We ran r2SCAN+rVV10 on C8H7N3O3S (P-1, triclinic) and found that its average Bader volume of C is 10.0 Å3, its average Bader volume of H is 5.8 Å3, its average Bader volume of O is 18.0 Å3, its average Bader volume of N is 13.6 Å3 and its average Bader volume of S is 6.2 Å3.
When Y3Al4Sn2 (C2/m, monoclinic) is calculated with r2SCAN meta-GGA, the formation energy is -0.52 eV/atom.
When CaAg4Zn (Pmma, orthorhombic) is calculated with r2SCAN meta-GGA, the ε2 at 0.5 eV excluding the intraband (Drude) term is 99, the ε2 at 0.75 eV excluding the intraband (Drude) term is 72, the ε2 at 1 eV excluding the intraband (Drude) term is 52, the ε2 at 1.25 eV excluding the intraband (Drude) term is 29, the ε2 at 1.5 eV excluding the intraband (Drude) term is 18 and the ε2 at 2 eV excluding the intraband (Drude) term is 8.3.
When Pd2PtCd (Cmmm, orthorhombic) is calculated with r2SCAN meta-GGA, the plasma frequency is 5.97 eV, the rms electron group velocity at EF is 5.96 ×10⁵ m/s, the product of electrical resistivity ρ and carrier mean free path λ is 8.87 ×10⁻¹⁶ Ω m², the minimum plasma frequency is 5.01 eV, the max. plasma freq. is 6.97 eV and the resistivity × MFP along the best axis is 6.46 ×10⁻¹⁶ Ω m².
When Ti3Mn8Ga (Cm) is calculated with r2SCAN meta-GGA, the second-order elastic constant C11 is 172 GPa, the second-order elastic constant C12 is 7.7 GPa, the second-order elastic constant C13 is 28.6 GPa, the second-order elastic constant C22 is 175 GPa, the second-order elastic constant C23 is 11.4 GPa and the second-order elastic constant C33 is 209 GPa.
We ran r2SCAN+rVV10 shifted to the HSE06 gap on SrSe (R3m, rhombohedral) and found that its refractive index in the long-wavelength limit is 2.19, its electronic dielectric constant is 4.81, its index of refraction n for 589 nm light is 2.31, its birefringence in the long-wavelength limit is 0.065, its Δn at 589 nm is 0.083 and its Abbe number is 14. When SrSe (Fm-3m) is measured, the refractive index is 2.22 (at 589 nm). When SrSe (rock-salt, Fm-3m) is measured, the electronic permittivity is 4.9.
We ran r2SCAN meta-GGA on AuTi5N4 (R-3m, rhombohedral) and found that its second-order elastic constant C11 is 425 GPa, its second-order elastic constant C12 is 123 GPa, its second-order elastic constant C13 is 167 GPa, its second-order elastic constant C33 is 392 GPa, its second-order elastic constant C44 is 117 GPa and its second-order elastic constant C14 is 28.5 GPa.
We ran r2SCAN+U shifted to the HSE06 gap on LaMgCrSnO6 (Pc, monoclinic) and found that its refractive index at 589 nm normal to the ab plane is 2.05, its refractive index nb at 589 nm is 2.06 and its index of refraction for a-polarized light (589 nm) is 2.07.
When Ca2Zn4In3Ga (P-4m2, tetragonal) is calculated with r2SCAN meta-GGA, the Zn 3d electron count per atom (filled states) is 10, the band center ε_3d − EF of occupied Zn states is -7.52 eV, the In 5s electron count per atom (filled states) is 1.5, the band center ε_5s − EF of occupied In states is -5.78 eV, the In 5p electron count per atom (filled states) is 3.2 and the band center ε_5p − EF of occupied In states is -2.46 eV.
When C9H11Cl3N2O5 (P-1, triclinic) is calculated with r2SCAN+rVV10, the distance between the nearest carbon and chlorine atoms is 1.77 Å.
We ran r2SCAN+rVV10 on Ba2CdBr6 (P21/c, monoclinic) and found that its electron density-of-states effective mass is 0.54 m0, its effective density of states at the conduction band edge at room temperature is 9.9e+18 cm^-3, its gap to the next-higher conduction band is 0.57 eV, its mh* is 5.1 m0, its hole DOS mass mdh is 7.1 m0 and its Nv at room temperature is 4.7e+20 cm^-3.
We ran r2SCAN+rVV10 on CsK2GaSb2 (Ibam, orthorhombic) and found that its Ga 4p electron count per atom (filled states) is 2.1, its Sb 5s electron count per atom (filled states) is 1.6, its DOS-weighted average of E − E_VBM over occupied Sb 5s states is -8.21 eV, its Sb 5p electron count per atom (filled states) is 4.2 and its DOS-weighted average of E − E_VBM over occupied Sb 5p states is -1.23 eV.
We ran r2SCAN meta-GGA on MgSn(CO3)2 (R-3, rhombohedral) and found that its main component Vzz of the EFG tensor at Mg is 0.012 ×10²¹ V/m², its EFG asymmetry parameter η at the Mg site is 0.00, its absolute value of eQV_zz/h at the magnesium nucleus is 0.058 MHz, its Mg NQR frequency ν_NQR (highest line) is 0.017 MHz, its main component Vzz of the EFG tensor at Sn is -2.87 ×10²¹ V/m² and its EFG asymmetry parameter η at the Sn site is 0.00.
When Zr2Rh4Pt2B (I4/mmm, tetragonal) is calculated with r2SCAN meta-GGA, the absorption cross section per particle volume (C_abs/V) for a small sphere immersed in water, 400 to 700 nm is 7.6 μm²/μm³ and the absorption cross section per particle volume (C_abs/V) for a small sphere immersed in water, 700 to 1350 nm is 3.0 μm²/μm³.
When CaPd6Al12 (R-3m) is calculated with r2SCAN meta-GGA, the Ca 3d projected DOS at the Fermi level (states/eV per Ca atom) is 0.11, the Pd 4d projected DOS at the Fermi level (states/eV per Pd atom) is 0.089 and the Al 3p projected DOS at the Fermi level (states/eV per Al atom) is 0.20.
When BaYMnS4 (P-1, triclinic) is calculated with r2SCAN meta-GGA, the volume per atom is 24.4 Å³ per atom.
We ran r2SCAN shifted to the HSE06 gap on YCu4Au3O12 (Im-3, cubic) and found that its direct contribution to the absorption coefficient at 589 nm is 0.039 per μm and its η_max of an ideal 0.5 μm thick solar cell (direct transitions only) is 17.6 %.
We ran r2SCAN meta-GGA on TlBH4 (F-43m, cubic) and found that its volume per atom is 13.0 Å³ per atom.
When LuAlO3 (Imma, orthorhombic) is calculated with r2SCAN meta-GGA, the bulk modulus −V(∂P/∂V) is 207 GPa.
We ran r2SCAN meta-GGA on Ti6InSi (P-6m2, hexagonal) and found that its D(EF) is 0.64 per eV per atom.
We ran r2SCAN meta-GGA on Y3CoAlS7 (P63, hexagonal) and found that its magnetic moment per atom is 0.00 μB per atom.
When K3NaPd2F9 (P-3m1) is calculated with r2SCAN meta-GGA, the ΔE_hull is 18 meV per atom, the cohesion energy is 3.66 eV/atom and the mass density is 3.86 g/cc.
When Sc3CuZn2 (P4/mmm, tetragonal) is calculated with r2SCAN meta-GGA, the second-order elastic constant C11 is 126 GPa, the second-order elastic constant C12 is 67.1 GPa, the second-order elastic constant C13 is 67.9 GPa, the second-order elastic constant C33 is 123 GPa, the second-order elastic constant C44 is 66.8 GPa and the second-order elastic constant C66 is 68.2 GPa.
When W4Mo4Cr (Fmmm, orthorhombic) is calculated with r2SCAN meta-GGA, the formation energy is 0.07 eV/atom.